First-principles data

Formula  Space group  System  Functional  Result
YNiSb0.257Bi0.743  F-43m  disordered solid solution  r2SCAN  average first-neighbour Ni–Sb interatomic distance 2.73 Å; average first-neighbour Ni–Bi interatomic distance 2.80 Å
GaSb0.622As0.378  F-43m  random alloy  r2SCAN+rVV10  average first-neighbour Ga–Sb interatomic distance 2.62 Å; average first-neighbour Ga–As interatomic distance 2.48 Å
GaN0.929As0.071  P63mc  disordered solid solution  r2SCAN  average first-neighbour Ga–N interatomic distance 1.97 Å; average first-neighbour Ga–As interatomic distance 2.27 Å
Bi4Te0.75Se2.25  R-3m  disordered solid solution  r2SCAN+rVV10  average first-neighbour Bi–Te interatomic distance 3.13 Å; average first-neighbour Bi–Se interatomic distance 3.00 Å
Au0.492Rh0.508  Fm-3m  random alloy  r2SCAN  average Au–Au nearest-neighbor distance 2.83 Å; average first-neighbour Au–Rh interatomic distance 2.82 Å; average Rh–Rh nearest-neighbor distance 2.74 Å
La0.125Sc0.875VO4  I41/amd  disordered solid solution  r2SCAN  average first-neighbour La–O interatomic distance 2.45 Å; average first-neighbour Sc–O interatomic distance 2.26 Å
Mo0.857W0.143Se2  R3m  disordered solid solution  r2SCAN+rVV10  average first-neighbour Mo–Se interatomic distance 2.53 Å; average first-neighbour W–Se interatomic distance 2.53 Å
Si0.891Ge0.109  Fd-3m  random alloy  r2SCAN  average Si–Si nearest-neighbor distance 2.36 Å; average first-neighbour Si–Ge interatomic distance 2.39 Å; average Ge–Ge nearest-neighbor distance 2.43 Å
Sc1.792Lu0.208O3  Ia-3  random alloy  r2SCAN  average first-neighbour Sc–O interatomic distance 2.12 Å; average first-neighbour Lu–O interatomic distance 2.20 Å
YTi0.25Mn0.75O3  Pnma  disordered solid solution  r2SCAN+U  average first-neighbour Ti–O interatomic distance 1.97 Å; average first-neighbour Mn–O interatomic distance 2.06 Å
Cu2ZnSn0.75Ge0.25S4  I-4  disordered solid solution  r2SCAN  average first-neighbour Sn–S interatomic distance 2.43 Å; average first-neighbour Ge–S interatomic distance 2.27 Å
Ta0.75W0.25Se2  P63/mmc  disordered solid solution  r2SCAN+rVV10  average first-neighbour Ta–Se interatomic distance 2.59 Å; average first-neighbour W–Se interatomic distance 2.56 Å
Mg0.5Ca0.5CN2  R-3m  disordered solid solution  r2SCAN  average first-neighbour Mg–N interatomic distance 2.24 Å; average first-neighbour Ca–N interatomic distance 2.43 Å
Ba2Y0.5Tm0.5RuO6  Fm-3m  disordered solid solution  r2SCAN  average first-neighbour Y–O interatomic distance 2.22 Å; average first-neighbour Tm–O interatomic distance 2.19 Å
CdZnSe (Cd content 62.9%)  F-43m  disordered solid solution  r2SCAN+rVV10  average first-neighbour Cd–Se interatomic distance 2.63 Å; average first-neighbour Zn–Se interatomic distance 2.46 Å
La0.625Bi0.375VO4  I41/amd  disordered solid solution  r2SCAN  average first-neighbour La–O interatomic distance 2.51 Å; average first-neighbour Bi–O interatomic distance 2.46 Å
CaV0.25Mo0.75O3  Pnma  disordered solid solution  r2SCAN+U  average first-neighbour V–O interatomic distance 1.98 Å; average first-neighbour Mo–O interatomic distance 2.02 Å
Sc2Te1.5S1.5  Fddd  disordered solid solution  r2SCAN+rVV10  average first-neighbour Sc–Te interatomic distance 2.88 Å; average first-neighbour Sc–S interatomic distance 2.62 Å
Zn0.867Cr0.133Te  F-43m  disordered solid solution  r2SCAN+rVV10  average first-neighbour Zn–Te interatomic distance 2.63 Å; average first-neighbour Cr–Te interatomic distance 2.69 Å
BaSn0.5Zr0.5(PO4)2  C2/m  disordered solid solution  r2SCAN  average first-neighbour Sn–O interatomic distance 2.04 Å; average first-neighbour Zr–O interatomic distance 2.08 Å
SrZr0.5Hf0.5O3  Pnma  random alloy  r2SCAN  average first-neighbour Zr–O interatomic distance 2.10 Å; average first-neighbour Hf–O interatomic distance 2.09 Å
Ti0.75Hf0.25P2  Pnma  disordered solid solution  r2SCAN  average first-neighbour Ti–P interatomic distance 2.61 Å; average first-neighbour Hf–P interatomic distance 2.67 Å
LaSbP (P content 51.1%)  Fm-3m  disordered solid solution  r2SCAN+rVV10  average first-neighbour La–Sb interatomic distance 3.21 Å; average first-neighbour La–P interatomic distance 3.08 Å
LuV0.75As0.25O4  I41/amd  random alloy  r2SCAN  average first-neighbour V–O interatomic distance 1.71 Å; average first-neighbour As–O interatomic distance 1.69 Å